Simulation summary

At the DFT-HSE06 level, Sm₃CoGaS₇ (P6₃) (remark: 4f levels left out) shows a computed minimum direct band gap of 1.97 eV. According to DFT-HSE06, YGa₂BO₆ (C2/c) has a computed minimum direct band gap of 5.43 eV and a computed band gap with SOC of 5.37 eV.